[r2SCAN+rVV10 shifted to the HSE06 gap] C25H32N2O7 [P1]: refractive index at 589 nm in a direction 48° from the b axis = 1.62, refractive index at 589 nm in a direction 49° from the b axis = 1.64, index of refraction at 589 nm for light polarized 23° from the c-axis = 1.71
[r2SCAN+rVV10 shifted to the HSE06 gap] trigonal LiPbPuCl6 [P-31c, no. 163]: n(E ⊥ c) at 589 nm = 1.82, n (E ∥ c, λ = 589 nm) = 1.80
[r2SCAN+rVV10 shifted to the HSE06 gap] Cs4HBr2F [P2/m]: index of refraction along b at a wavelength of 589 nm = 1.66, a-axis refractive index at 589 nm = 1.66, refractive index at 589 nm normal to the ab plane = 1.68
[r2SCAN shifted to the HSE06 gap] orthorhombic Mg4(CN2)N2 [Pnma, no. 62]: a-axis refractive index at 589 nm = 2.22, index of refraction along b at a wavelength of 589 nm = 1.97, n (E ∥ c, λ = 589 nm) = 2.18
[r2SCAN+U shifted to the HSE06 gap] trigonal MnTiTeO6 [P-31c, no. 163]: n(E ⊥ c) at 589 nm = 2.20, n (E ∥ c, λ = 589 nm) = 2.04
[r2SCAN+U shifted to the HSE06 gap] tetragonal K2CeNb5O15 [P4/mbm, no. 127]: n(E ⊥ c) at 589 nm = 2.26, n (E ∥ c, λ = 589 nm) = 2.27
[r2SCAN+rVV10 shifted to the HSE06 gap] orthorhombic Ba2FeS3 [Pnma, no. 62]: a-axis refractive index at 589 nm = 2.35, index of refraction along b at a wavelength of 589 nm = 2.40, n (E ∥ c, λ = 589 nm) = 2.48
[r2SCAN shifted to the HSE06 gap] trigonal SnTaNbO6 [P-31c, no. 163]: n(E ⊥ c) at 589 nm = 2.46, n (E ∥ c, λ = 589 nm) = 2.45
[r2SCAN shifted to the HSE06 gap] Tm4Si2O7S3 [I41/amd]: n(E ⊥ c) at 589 nm = 2.22, n (E ∥ c, λ = 589 nm) = 2.23
[r2SCAN+rVV10 shifted to the HSE06 gap] monoclinic C10H22MgO2 [C2/c, no. 15]: n (λ = 589 nm, E nearly ⊥ ab) = 1.60, refractive index at 589 nm in a direction 5° from the a axis = 1.62, index of refraction along b at a wavelength of 589 nm = 1.64
[r2SCAN+rVV10 shifted to the HSE06 gap] monoclinic C12H8MnN8 [P21, no. 4]: refractive index at 589 nm in a direction 42° from the a axis = 1.77, index of refraction along b at a wavelength of 589 nm = 1.99, index of refraction at 589 nm for light polarized 21° from the c-axis = 2.03
[r2SCAN shifted to the HSE06 gap] AuSbOSe [P21]: refractive index at 589 nm in a direction 6° from the a axis = 2.74, n (λ = 589 nm, E nearly ⊥ ab) = 2.80, index of refraction along b at a wavelength of 589 nm = 2.83
[r2SCAN+rVV10 shifted to the HSE06 gap] orthorhombic Cs2ZnBr4 [Pnma, no. 62]: a-axis refractive index at 589 nm = 1.78, index of refraction along b at a wavelength of 589 nm = 1.77, n (E ∥ c, λ = 589 nm) = 1.76
[r2SCAN shifted to the HSE06 gap] tetragonal CaMgS2 [P4/mmm, no. 123]: n(E ⊥ c) at 589 nm = 2.33, n (E ∥ c, λ = 589 nm) = 2.32
[r2SCAN+U shifted to the HSE06 gap] tetragonal NiPtTeO6 [P42nm, no. 102]: n(E ⊥ c) at 589 nm = 2.42, n (E ∥ c, λ = 589 nm) = 2.65
[r2SCAN shifted to the HSE06 gap] trigonal Cs2LiAgF6 [P-3m1, no. 164]: n(E ⊥ c) at 589 nm = 1.65, n (E ∥ c, λ = 589 nm) = 1.75
[r2SCAN+rVV10 shifted to the HSE06 gap] Rb2Na2CeS4 [C2/m]: index of refraction at 589 nm for light polarized 7° from the c-axis = 2.19, refractive index at 589 nm nearly normal to the bc plane = 2.40, index of refraction along b at a wavelength of 589 nm = 2.50
[r2SCAN+rVV10 shifted to the HSE06 gap] orthorhombic MoO2Cl2 [Pmm2, no. 25]: a-axis refractive index at 589 nm = 2.89, index of refraction along b at a wavelength of 589 nm = 3.04, n (E ∥ c, λ = 589 nm) = 2.04
[r2SCAN shifted to the HSE06 gap] trigonal RbAgCrO4 [P31c, no. 159]: n(E ⊥ c) at 589 nm = 2.10, n (E ∥ c, λ = 589 nm) = 2.03
[r2SCAN shifted to the HSE06 gap] rhombohedral CoAuS2 [R-3m, no. 166]: n(E ⊥ c) at 589 nm = 3.63, n (E ∥ c, λ = 589 nm) = 3.76
[r2SCAN+rVV10 shifted to the HSE06 gap] C10H8ClN [Pca21]: a-axis refractive index at 589 nm = 1.88, index of refraction along b at a wavelength of 589 nm = 1.92, n (E ∥ c, λ = 589 nm) = 2.03
[r2SCAN+rVV10 shifted to the HSE06 gap] NaCdAlCl6 [P312]: n(E ⊥ c) at 589 nm = 1.79, n (E ∥ c, λ = 589 nm) = 1.75
[r2SCAN shifted to the HSE06 gap] trigonal K2Pb2Ge2O7 [P-3, no. 147]: n(E ⊥ c) at 589 nm = 1.95, n (E ∥ c, λ = 589 nm) = 1.90
[r2SCAN shifted to the HSE06 gap] monoclinic La4CrOS6 [Cm, no. 8]: refractive index at 589 nm in a direction 17° from the a axis = 2.57, index of refraction along b at a wavelength of 589 nm = 2.57, index of refraction at 589 nm for light polarized 15° from the c-axis = 2.64
[r2SCAN+U shifted to the HSE06 gap] triclinic InVO(PO4) [P-1, no. 2]: n (λ = 589 nm, E nearly ⊥ ab) = 1.99, refractive index at 589 nm in a direction 29° from the a axis = 2.03, refractive index at 589 nm in a direction 24° from the b axis = 2.12
[r2SCAN shifted to the HSE06 gap] Ba2SrReO6 [R-3]: n(E ⊥ c) at 589 nm = 0.36, n (E ∥ c, λ = 589 nm) = 0.02
[r2SCAN+rVV10 shifted to the HSE06 gap] triclinic KCuI2Br6 [P-1, no. 2]: refractive index at 589 nm in a direction 28° from the b axis = 1.17, refractive index at 589 nm in a direction 54° from the a axis = 1.76, refractive index at 589 nm in a direction 36° from the a axis = 2.58
[r2SCAN+rVV10 shifted to the HSE06 gap] triclinic Y3CBr5 [P-1, no. 2]: refractive index at 589 nm in a direction 5° from the b axis = 2.01, refractive index at 589 nm in a direction 30° from the a axis = 2.53, index of refraction at 589 nm for light polarized 21° from the c-axis = 3.68
[r2SCAN+rVV10 shifted to the HSE06 gap] rhombohedral Rb3Na3CdBr8 [R-3m, no. 166]: n(E ⊥ c) at 589 nm = 1.71, n (E ∥ c, λ = 589 nm) = 1.72
[r2SCAN+rVV10 shifted to the HSE06 gap] monoclinic K2TeI6 [P21/c, no. 14]: refractive index at 589 nm nearly normal to the bc plane = 3.05, index of refraction along b at a wavelength of 589 nm = 3.05, index of refraction at 589 nm for light polarized 5° from the c-axis = 3.10
[r2SCAN+rVV10 shifted to the HSE06 gap] monoclinic C7H7ClCuNO [P21/c, no. 14]: refractive index at 589 nm in a direction 13° from the a axis = 1.69, index of refraction along b at a wavelength of 589 nm = 1.97, index of refraction at 589 nm for light polarized 20° from the c-axis = 1.98
[r2SCAN shifted to the HSE06 gap] trigonal Cs2Zr(PO4)2 [P-3m1, no. 164]: n(E ⊥ c) at 589 nm = 1.64, n (E ∥ c, λ = 589 nm) = 1.63